Computed values

Formula  Symmetry  System  Method  Result
SrGeTeO6  P312, no. 149  -  r2SCAN meta-GGA  theoretical density 5.24 g/cm^3; cohesive energy per atom 4.75 eV/atom
LiSc3Rh4  R-3m, no. 166  -  r2SCAN meta-GGA  total magnetic moment per atom 0.00 μB per atom
CaBi2Te4  R-3m, no. 166  temperature: 300, mass of: Ca, mass: 24.3  Boltzmann equation in r²SCAN+rVV10, with Ca's mass set to 24.3  average lattice thermal conductivity at 300 K (BTE, r2SCAN) with the atomic mass of one element changed 2.12 W m⁻¹ K⁻¹; largest eigenvalue of κ_lat (r2SCAN, phonon BTE, T = 300 K, one element's mass altered) 2.76 W m⁻¹ K⁻¹; lattice thermal conductivity along the least conductive direction at 300 K (BTE, r2SCAN, one element's atomic mass modified) 0.85 W m⁻¹ K⁻¹; ratio of maximum to minimum directional lattice thermal conductivity at 300 K from the Boltzmann transport equation with r2SCAN and an altered atomic mass for one element 3.23; mean phonon thermal conductivity of the isotopically pure crystal at 300 K from the Boltzmann transport equation in r2SCAN, with the mass of one element altered 2.14 W m⁻¹ K⁻¹; average frequency-normalised phonon broadening at 300 K from Boltzmann transport in r2SCAN with a modified mass for one element 1.74 %
Ti2TaAlC2  P6_3/mmc, no. 194  -  r²SCAN+rVV10  total magnetic moment per atom 0.00 μB per atom
AgZn2F5  Cmcm, no. 63  -  r2SCAN meta-GGA  bulk modulus B0 75 GPa
Y2O2Te  I4/mmm, no. 139  -  TASK  TASK-calculated energy separation between the lowest direct gap and the fundamental gap 1.48 eV
CdBeSe2  I-42d, no. 122  -  r²SCAN+rVV10  formation energy per atom -0.81 eV/atom
ordered Mg0.5Cd0.5Te0.25Se0.75  C2, no. 5  -  DD-RSH-CAM with spin-orbit coupling  computed band gap 2.84 eV
Ag2MgSiSe3S  Cm  -  Boltzmann equation in r²SCAN  relative coherence contribution to the lattice thermal conductivity at 300 K (BTE, r2SCAN) 22.00 %; ratio of largest to smallest principal lattice thermal conductivity at 300 K from the phonon Boltzmann equation at the r²SCAN level 1.44; worst-direction phonon thermal conductivity kph at 300 K (Boltzmann transport, r2SCAN) 0.60 W m⁻¹ K⁻¹; average relative linewidth ⟨Γ/ω⟩ at 300 K from the r2SCAN phonon Boltzmann equation 6.83 %; directionally averaged lattice thermal conductivity κL at 300 K from the r2SCAN phonon BTE 0.72 W m⁻¹ K⁻¹
WFeSi  F-43m  -  r2SCAN meta-GGA  formation energy per atom -0.16 eV/atom
Co3P  I-4  -  r2SCAN meta-GGA  bulk modulus B0 213 GPa
La3ScO  Pm-3m, no. 221  -  r²SCAN+rVV10  total magnetic moment per atom 0.00 μB per atom
Cu3In2GaSe6  C2  -  r²SCAN+rVV10  LTC in the direction of easiest heat flow at 300 K from the phonon Boltzmann equation at the r2SCAN level 6.08 W m⁻¹ K⁻¹
CuZn2GaS4  I-42m, no. 121  -  HSE06 hybrid DFT  lattice thermal conductivity along the most conductive direction at 300 K from the Boltzmann transport equation with HSE06 15.34 W m⁻¹ K⁻¹
AlSiCN  P3m1  -  DD-RSH-CAM  computed band gap 4.96 eV
SmNbB4  P6/mmm, no. 191  (0001) slab  r2SCAN meta-GGA  γ_surf 2.32 J/m2